1. trigonal Ge₅Si₅C₂ [P3m1], v_Si× (next to 4 Si), periodic cell with 36 atoms: r²SCAN average outward relaxation of the first-neighbor shell around the defect -0.486 Å, maximum displacement of a host atom from its unrelaxed position 0.504 Å
2. orthorhombic Ag₂GeSSe₂ [Cmc2₁]: r2SCAN+D3(BJ)-ATM calculated band gap 0.5 eV
3. tetragonal Ti₂NbZn₃ [P4/mmm]: PBEsol B0 135 GPa
4. tetragonal Mg₂La₂Sb₂N [I4/mmm]: r²SCAN mean atomic volume 24 Å^3/atom
5. RuNi8 [I4/mmm], neutral Ni vacancy (next to 10 Ni and 2 Ru), 27-atom cell: r²SCAN average outward relaxation of the first-neighbor shell around the defect -0.022 Å, maximum displacement of a host atom from its unrelaxed position 0.084 Å
6. tetragonal BaSr₂GaO₄F [I4/mcm], Cd_Ga, 1 out of 4: HSE06 calculated max. energy gap near EF 4.334 eV, calculated electronic gap between occupied and empty levels 0.706 eV, net spin magnetisation per cell 1 μB, largest local magnetic moment (spin contribution) 0.206 μB
7. orthorhombic SiTe (silicon monotelluride) [Cmc2₁], nanosheet, 2-layer: HSE06+D3 calculated min. direct gap 1.166 eV
8. W6PCl17 [Imm2], neutral F interstitial, 24-atom cell: r2SCAN+rVV10 maximum displacement of a host atom from its unrelaxed position 1.021 Å
9. Nb5Se4 [I4/m], Mo substituting for Nb (7-fold site), 1 in 15: PBEsol substitution energy 1.1 eV
10. TaRuRhGe, (100)-oriented film, with a thickness of about 8 Å: HSE06 work function Φ 4.6 eV
11. rhombohedral PtB (platinum monoboride) [R3̄m], Ni_Pt, 1 out of 14: r2SCAN+rVV10 (remark: doubtful) density of states within about 0.4 eV of the Fermi energy 0.205 states/eV per atom
12. hexagonal ZrNi₂Sb [P6₃/mmc], Pd_Ni, 1 out of 16: PBEsol density of states within about 0.4 eV of the Fermi energy 0.612 states/eV per atom
13. triclinic Pt₄Cu₅Ge(001) surface [P1̄], 11.5 Å slab: N12 (remark: doubtful: the average over energy may be far from the value at the Fermi level itself, and can even change the other way) density of states within about 0.2 eV of the Fermi energy 0.327 states/eV per atom
14. tetragonal CaNi₄Sn₆ [I4̄2m]: MACE-MPA-0 (machine-learned potential) mean atomic volume 20 Å^3/atom
15. monoclinic Zr₂Ta₃Si₄ [P2₁/c]: r²SCAN mean atomic volume 17 Å^3/atom
16. MgZnO2 [I-42d], neutral Mg vacancy, under +0.75% of biaxial strain in the (001) plane, 32-atom cell: HSE06 calculated max. energy gap near EF 1.826 eV, calculated electronic gap between occupied and empty levels 1.208 eV, net spin magnetisation per cell 2 μB, largest local magnetic moment (spin contribution) 0.417 μB; vs measured: Mg0.5Zn0.5O (alloy): band gap 4.5 eV (film, metastable solid solution)
17. Co2Pd [P-62m], (10-10) surface, 15.5 Å film: r²SCAN net spin moment 1.4 μB per atom
18. tetragonal Pt₅GaP [P4/mmm]: r²SCAN density of states within about 0.4 eV of the Fermi energy 0.194 states/eV per atom
19. hexagonal Nb₂CrFe₃(101̄0) surface [P6₃/mmc], 8.3 Å slab: PBEsol density of states within about 0.2 eV of the Fermi energy 1.522 states/eV per atom, DOS spin polarization near EF -14.69 %, largest local magnetic moment (spin contribution) 1.876 μB
20. monoclinic Cd₈Se₇Te [Pm], S_Se (site 4 of 5), 1 out of 14: HSE06 calculated max. energy gap near EF 1.522 eV, calculated electronic gap between occupied and empty levels 1.522 eV
21. trigonal KNaCd₂Sb₂ [P3̄m1]: r²SCAN ΔHf -0.5 eV per atom
22. orthorhombic MgZnHfO₄ [Imma], F_O (next to 2 Hf, 1 Mg and 1 Zn), 1 out of 16: r²SCAN calculated max. energy gap near EF 3.735 eV, calculated electronic gap between occupied and empty levels 0.000 eV
23. tetragonal Rb₂AgAuH₆ [I4/mmm]: WC directionally averaged hole effective mass (harmonic mean) 0.428 m_e
24. tetragonal zircon bismuth vanadium tetraoxide [I4₁/amd]: r2SCAN+D3(BJ)-ATM calculated band gap 2.8 eV
25. Sc4Ru2ZnGa [R-3m]: PET-MAD-S 1.6 (machine-learned potential) modulus of rigidity (Hill average) 49.78 GPa, Young's modulus (Voigt–Reuss–Hill average) 128.9 GPa, elastic stiffness coefficient c11 172.4 GPa, elastic stiffness coefficient c12 70.70 GPa, elastic stiffness coefficient c13 70.10 GPa, elastic stiffness coefficient c33 177.5 GPa
26. cubic MoFe₄Pt [F4̄3m], Fe_Pt×, periodic cell with 24 atoms: r2SCAN+rVV10 (remark: doubtful) density of states within about 0.4 eV of the Fermi energy 0.749 states/eV per atom, DOS spin polarization near EF -28.17 %, net spin magnetisation per cell 36.3 μB, largest local magnetic moment (spin contribution) 3.091 μB
27. trigonal Y₃PtIn₅ [P31m], Hg_In (9-fold site), 1 out of 15: SCAN+rVV10 (remark: doubtful: it includes the strain energy of another functional's geometry) substitution energy -0.3 eV
28. MgZrSb [P4/nmm]: LDA density of states within about 0.2 eV of the Fermi energy 0.291 states/eV per atom
29. tetragonal BaAu₃Ge [P4/nmm]: r²SCAN density of states within about 0.4 eV of the Fermi energy 0.361 states/eV per atom
30. trigonal Zr₆IrSb₂ [P31m], v_Sb×, periodic cell with 27 atoms: HSE06 density of states within about 0.4 eV of the Fermi energy 0.678 states/eV per atom
31. rhombohedral Mg₂CdZn₄O₇ [R3m], Mg_Zn× (site 1 of 4), 42-atom host supercell, chemical potentials taken from the elemental phases: PBEsol E_form -2.4 eV
32. hexagonal MoGe₂ (molybdenum digermanide) [P6₂22], (112̄0) facet, 8.8 Å slab: PBEsol work function Φ 4.4 eV